Compound; Space group; System; Functional; Remark; Formation energy [eV]
ordered Si0.5Ge0.5; Imm2; neutral Ge on the Si site, 32-atom cell, Ge-rich growth conditions; PBEsol; -; 0.2
strontium ruthenium oxide SrRuO3; Cmcm; neutral vacancy on the O sublattice (5-fold site), 30 atoms per supercell, pure elements as reference; MACE-MPA-0 (machine-learned potential); -; 3.7
hafnium tantalum carbide HfTa2C3; P-3m1; neutral vacancy on the C sublattice (next to 6 Ta), 24 atoms per supercell, pure elements as reference; MACE-MPA-0 (machine-learned potential); -; 0.8
magnesium cadmium zinc sulfide MgCdZn2S4; P3m1; neutral S self-interstitial, in-plane strain: +1.5% biaxial, plane: (0001), cell size: 32 atoms, μi = μi(pure element); SevenNet-0+D3(BJ) (machine-learned potential); doubtful; 1.1
sodium lithium oxide NaLiO; P6_3/mmc; neutral vacancy on the Li sublattice, 24 atoms per supercell, pure elements as reference; MACE-MPA-0 (machine-learned potential); -; 2.1
B2 TlCa; -; neutral H in an interstitial position, 32-atom cell, Tl-rich growth conditions; PBE; -; 0.3
intermetallic RuNiAl3; I4mm; neutral Al on the Ni site, 25 atoms per supercell, pure elements as reference; MACE-MPA-0 (machine-learned potential); -; 1.6
zinc-blende GaP; -; neutral vacancy on the P sublattice, 32-atom cell, P-rich growth conditions; r2SCAN; doubtful: it includes the strain energy of another functional's geometry; 4.2
WSeTe; P6_3mc; neutral vacancy on the Se sublattice, 24 atoms per supercell, pure elements as reference; r2SCAN; doubtful: it includes the strain energy of another functional's geometry; 3.6
ordered In0.5Al0.5Sb; I-42d; neutral Al on the Sb site, 32 atoms per supercell, pure elements as reference; PBEsol; doubtful; 1.8
calcium cadmium oxide CaCdO2; P4/mmm; neutral vacancy on the O sublattice (next to 4 Ca and 2 Cd), 32 atoms per supercell, pure elements as reference; LDA; doubtful: it includes the strain energy of another functional's geometry; 5.0
In2GaAlO6; R3; neutral Ga vacancy, 40-atom cell, from the pure elements; PBE; -; 8.7
magnesium zinc oxide Mg2Zn5O7; R3m; neutral vacancy on the O sublattice (site 1 of 7), 42 atoms per supercell, pure elements as reference; MACE-MPA-0 (machine-learned potential); -; 5.9
In2Mg3SiO8; P1; neutral vacancy on the In sublattice (site 1 of 2), 28 atoms per supercell, pure elements as reference; SCAN; doubtful: it includes the strain energy of another functional's geometry; 9.3
zirconium titanium platinum silicide Zr2TiPtSi4; Pm; neutral Pt on the Si site (next to 2 Pt, 3 Si, 1 Ti and 4 Zr), 32 atoms per supercell, pure elements as reference; PET-OMat-S (machine-learned potential); -; -1.0
calcium zirconium tin carbide Ca3Zr3Sn2C2; P-4m2; neutral vacancy on the Zr sublattice (site 1 of 2), 30 atoms per supercell, pure elements as reference; PBEsol; -; 1.6
ordered Ta0.5Nb0.5N; Pmma; neutral vacancy on the Nb sublattice, 32 atoms per supercell, pure elements as reference; LDA; doubtful: it includes the strain energy of another functional's geometry; 2.4
tin sulfide SnS2; Fd-3m; neutral Cu in an interstitial position, 24-atom cell, S-rich growth conditions; PBEsol; -; -0.4
ordered AlSe0.75S0.25; P3m1; neutral Cu in an interstitial position, 32 atoms per supercell, pure elements as reference; r²SCAN+D3(BJ); doubtful: it includes the strain energy of another functional's geometry; 1.2
scandium aluminum nitride Sc2AlN3; Immm; neutral vacancy on the Sc sublattice, 30 atoms per supercell, pure elements as reference; PET-OMat-S (machine-learned potential); -; 8.8
magnesium cadmium indium oxide MgCdIn4O8; F-43m; neutral vacancy on the O sublattice (next to 1 Cd and 3 In), 28 atoms per supercell, pure elements as reference; PBEsol; -; 3.6
intermetallic Ni2AuInBi; P3m1; neutral vacancy on the Ni sublattice (next to 3 Au, 2 Bi, 3 In and 3 Ni), 30 atoms per supercell, pure elements as reference; PBE; doubtful: it includes the strain energy of another functional's geometry; -0.4
MoNbSSe3; P3m1; neutral vacancy on the Se sublattice (site 1 of 3), 24 atoms per supercell, pure elements as reference; optB88-vdW; doubtful: it includes the strain energy of another functional's geometry; 2.1
hexagonal LiO; P63/mmc; neutral Li interstitial, 32-atom cell, O-rich; PBEsol+D3(BJ); -; 2.9
aluminum oxide Al2O3; R-3; neutral vacancy on the O sublattice, 40-atom cell, Al-rich growth conditions; PET-OMat-S (machine-learned potential); -; 1.8
manganese vanadium oxide MnVO4; Cmmm; neutral vacancy on the Mn sublattice, 24 atoms per supercell, pure elements as reference; LDA; doubtful: it includes the strain energy of another functional's geometry; 5.0
ordered InP0.125Sb0.875; P1; neutral vacancy on the Sb sublattice (site 5 of 7), 32 atoms per supercell, pure elements as reference; PBEsol; -; 2.0
BiSbS3; Cm; neutral vacancy on the Sb sublattice (5-fold site), 30 atoms per supercell, pure elements as reference; SevenNet-0+D3(BJ) (machine-learned potential); -; 1.1
ordered GaTe0.25Se0.75; P3m1; neutral H in an interstitial position, 32 atoms per supercell, pure elements as reference; r²SCAN+D3(BJ); doubtful; 1.5
Sc3InN4; Cmmm; neutral N vacancy (next to 1 In and 5 Sc), 32-atom cell, from the pure elements; PBEsol; -; 3.2
GeSi5N8; I-4; neutral Ge-on-Si antisite (site 1 of 2), 28-atom cell, from the pure elements; PBE; -; 2.3
ordered Zr0.25Ti0.75Si2; Cm; neutral vacancy on the Si sublattice (site 1 of 6), 24 atoms per supercell, pure elements as reference; SevenNet-l3i5 (machine-learned potential); -; 1.0